ZrAl2BaO6 [R32, rhombohedral], at 2 GPa by GGA-PBEsol (remark: without LO-TO splitting) => highest zone-center phonon frequency 760 cm⁻¹
TiZrHf2O8 [P-42m, tetragonal], -0.8% uniaxial strain along [100] by GGA-PBE => energy relative to the unstrained cell 0.714 meV/atom, uniaxial stress, positive in tension -2.417 GPa
YScO3 [P3m1, trigonal] by SevenNet-l3i5 (machine-learned potential) => lowest optical phonon at the zone centre (negative if imaginary) 143.5 cm⁻¹
CdZnO2 [Cm], Cm order with 50% unlike pairs by r²SCAN => energy relative to the Cm order with 58% unlike pairs 24.46 meV/atom